DFT results

Formula  Space group  System  Method  Remark  Result
LiMg4RhF12  I41md  -  r²SCAN  -  formation energy from the elements -3.29 eV per atom
LiCa2Mg12Ni4AlO20  Cm  -  r2SCAN+U+rVV10  -  shear modulus of elasticity 120 GPa; E 292 GPa
Rb2CoSe2  Ibam  (010) surface  r2SCAN+rVV10  -  surface energy σ 0.25 J/m2
NaSn2Sb2  R-3m  -  r2SCAN+rVV10  with most of the surface rearranged  area-averaged γ of the equilibrium crystal shape (ECS) 0.48 J/m2; area fraction of the dominant facet family in the Wulff shape 46 %; flatness of the minimum-surface-energy crystal shape 1.05; elongation of the equilibrium morphology 1; equilibrium morphology sphericity 0.95; formation energy of a 5 nm nanoparticle -0.084 eV per atom
Mg5Ga6O14  Cmc21  -  r²SCAN  -  density ρ 4.13 g/cm3; energy above the convex hull of competing phases 136 meV/atom; energy of cohesion 4.96 eV per atom
Zr4SnS8  R-3m  -  r²SCAN  -  density ρ 3.91 g/cm3; energy above the convex hull of competing phases 65 meV/atom; energy of cohesion 5.41 eV per atom; D(E_F) 0.40 per eV per atom
ScAlTe  P4/nmm  -  r²SCAN  -  net spin moment 0.24 μB per atom
Pb4PtIr3O14  R-3m  -  r²SCAN  -  net spin moment 0.00 μB per atom
KCo2Ge2  I4/mmm  -  r²SCAN  -  bulk modulus K 16 GPa
Cs2MnAl(CN)6  Fm-3m  -  an optimally tuned hybrid (PBE-based, with a spin-orbit correction)  -  theoretical E_g^dir − E_g (optimally tuned hybrid) 0.27 eV
ε-cobalt monosilicide  -  (100) facet  r²SCAN  -  r²SCAN adsorption energy E_ads of molecularly adsorbed CH4 -0.15 eV
BaLa12Sn2TcO24  R-3  -  r²SCAN  -  density ρ 6.09 g/cm3; energy above the convex hull of competing phases 109 meV/atom; energy of cohesion 6.45 eV per atom
CaCoSc2SbI4  R3m  start: r²SCAN  G0W0@r2SCAN  -  minimum direct gap from r²SCAN-based G₀W₀ 1.47 eV; energy difference between the lowest direct and fundamental quasiparticle gaps (G₀W₀, r²SCAN starting point) 0.21 eV
Mg2ZnSeS2  Cmc21  (310) facet  r²SCAN  -  surface energy σ 0.53 J/m2
IrPt20Cu7Au4  P4/mmm  -  r²SCAN  -  theoretical electronic band gap 0.00 eV
BaSr2Mg2Cu2P4  P-3  -  HSE  -  atomic volume 22.7 Å^3/atom